Q: What does r²SCAN ΔSCF give for an O atom (neighbours Ga at 1.86 Å (which has 4 O), In at 2.08 Å (5 O), In at 2.09 Å (6 O)) in amorphous phase of In-Ga-Zn-O with 2:3:1 cation stoichiometry (defect-free, quenched sample 5) (remark: not checked against measurements; a learned potential made the glass)?
A: The core-level O 1s binding-energy shift (relative to its element's mean in the defect-free film) is -0.19 eV.

Task: estimate the HSE06 ΔSCF result for an O atom (bonded to 3 Si at 1.74 to 1.97 Å; 2.3 Å from the defect's centre; 1.4 Å into the amorphous SiO2 from the interface at the N face (000-1) of GaN) at an O vacancy (charge 0; 2.7 Å into the amorphous SiO2 from the interface at the N face (000-1) of GaN) in a stack of GaN with SiO$_{2}$ films on its polar faces (remark: atoms' shifts narrowly missed their lab check; one small model of the interface).
Answer: core-level O 1s binding-energy shift (relative to the same atom without the defect) 1.26 eV

Task: estimate the r²SCAN ΔSCF result for the O atom (of those within 4 Å) whose 1s level changes most at an O vacancy holding one H (charge -1; with two electrons trapped on metals) in In-Ga-O in the amorphous phase (In:Ga at. ratio 1:1) (remark: not checked against measurements; a learned potential made the glass; without the cell's charged background, about 0.2 eV higher per unit of positive charge; some sites may ionize in a larger cell; some sites aren't minima in HSE06; some sites include a lasting rearrangement of the glass; most sites are probably less stable than at charge +1).
Answer: core-level O 1s binding-energy shift (relative to its element's mean in the defect-free film, mean over the 8 sites where it's bonded to 1 In and 2 Ga) -0.37 eV

Task: estimate the r²SCAN ΔSCF on HSE06 geometries result for an O atom (bonded to 2 Si at 1.61 to 1.62 Å with an angle of 136°; 3.6 Å from the defect's centre; 0.3 Å into the Si from the interface) at B on Si's site with added H (charge 0; 3.5 Å into the Si from the interface) in a stack of SiO$_{2}$ on (001) silicon (remark: atoms' shifts narrowly missed their lab check; one small model of the interface; includes this model's interface dipole).
Answer: core-level O 1s binding-energy shift (relative to the mean line inside the amorphous SiO2 without the defect) -0.91 eV

Task: estimate the r²SCAN ΔSCF result for an O atom (of a hydroxyl; neighbours Ga at 1.93 Å (which has 4 O), Zn at 1.98 Å (4 O), In at 2.43 Å (6 O); H at 0.985 Å; 0.99 Å from the defect) at an O vacancy holding two H (charge +2; as one H on metal and a hydroxyl; the missing O was bonded to 2 Ga and 1 Zn; nearest metals Ga at 1.6 Å, Zn at 2.7 Å, Ga at 2.8 Å, Ga at 2.8 Å and Ga at 3.1 Å) in amorphous In-Ga-Zn oxide (In:Ga:Zn = 1:2:1) (remark: a learned potential made the glass; without the cell's charged background, about 0.2 eV higher per unit of positive charge).
Answer: core-level O 1s binding-energy shift (relative to its element's mean in the defect-free film) 1.85 eV

Task: estimate the HSE06 ΔSCF result for an added O atom (bonded to 2 Ga at 1.91 to 1.92 Å, 1 In at 2.10 Å and 1 Zn at 2.11 Å; 4.4 Å into the amorphous InGaZnO4 from the interface) at interstitial O (charge -2; 4.4 Å into the amorphous InGaZnO4 from the interface) in a stack of a-SiO$_{2}$ on a-InGaZnO$_{4}$ (remark: atoms' shifts narrowly missed their lab check; one small model of the interface; atoms move off their sites; not converged with the cell's size).
Answer: core-level O 1s binding-energy shift (relative to the mean line inside the amorphous InGaZnO4 without the defect) -0.64 eV

Task: estimate the r²SCAN ΔSCF result for an O atom (neighbours Ga at 1.84 Å (which has 5 O), Ga at 1.89 Å (5 O), Ga at 2.01 Å (6 O)) in amorphous In-Ga-Zn oxide (In:Ga:Zn = 1:4:1) (defect-free, quenched sample 3) (remark: not checked against measurements; a learned potential made the glass).
Answer: core-level O 1s binding-energy shift (relative to its element's mean in the defect-free film) -0.41 eV

Task: estimate the r²SCAN ΔSCF on HSE06 geometries result for an O atom (bonded to 2 Si at 1.63 to 1.65 Å with an angle of 137°; 2.5 Å from the defect's centre; at the Si0.75Ge0.25/SiO2 interface at the channel's lower face) at interstitial H (charge -1; 1.3 Å into the amorphous SiO2 from the Si0.75Ge0.25/SiO2 interface at the channel's lower face) in a stack of HfO$_{2}$/SiO$_{2}$ on strained Si$_{0.75}$Ge$_{0.25}$(001) lattice-matched in plane to Si (remark: atoms' shifts narrowly missed their lab check; one small model of the interface; the alloy is an ordered stand-in).
Answer: core-level O 1s binding-energy shift (relative to the mean line inside the amorphous SiO2 on the channel's upper face without the defect) -1.61 eV

Q: What does LAK ΔSCF on r²SCAN geometries give for an O atom (neighbours Zn at 1.96 Å (which has 4 O), Zn at 2.09 Å (4 O), In at 2.18 Å (5 O), In at 2.20 Å (5 O)) in amorphous phase of In-Ga-Zn-O with 2:1:2 cation stoichiometry (defect-free, quenched sample 5) (remark: not checked against measurements; a learned potential made the glass)?
A: The core-level O 1s binding-energy shift (relative to its element's mean in the defect-free film) is -0.21 eV.

Q: What does HSE06 ΔSCF on r²SCAN+rVV10 geometries give for an O atom (bonded to Ru) of intact adsorbed RuO4 on clean In$_{0.5}$Ga$_{0.5}$As(110) surface (coverage 0.69 per nm²) (remark: not checked against measurements; the alloy is an ordered stand-in; a bond of the surface opens; less sure, as electrons probably drifted into a level that the hole pulls down)?
A: The core-level O 1s binding-energy shift (relative to O bonded to Ru in gaseous RuO4) is -3.34 eV.

Q: What does HSE06 ΔSCF on r²SCAN+rVV10 geometries give for an O atom (bonded to C and Si, and to Ti of the surface) of intact adsorbed SiMe3(OMe) on clean anatase TiO$_{2}$(101) (coverage 0.86 per nm²) (remark: not checked against measurements)?
A: The core-level O 1s binding-energy shift (relative to O bonded to C and Si in gaseous SiMe3(OMe)) is 0.62 eV.

Q: What does r²SCAN ΔSCF on r²SCAN+rVV10 geometries give for an O atom (in a molecule with no bond to the surface; bonded to S; accepting an H bond from O; one of 2 alike) of intact adsorbed MeSO3H on (2×1)-reconstructed Si(100) surface with one Si–OH and one Si–H per dimer, all Si–OH on the same side of the row (coverage 0.85 per nm²) (remark: not checked against measurements; the surface is metastable, as it has a lower form; at best metastable, as a reacted form is lower)?
A: The core-level O 1s binding-energy shift (relative to O bonded to S in gaseous MeSO3H) is -1.25 eV, the initial-state part of the O 1s shift (relative to O bonded to S in gaseous MeSO3H) is 0.21 eV and the final-state (screening) part of the O 1s shift (relative to O bonded to S in gaseous MeSO3H) is -1.46 eV.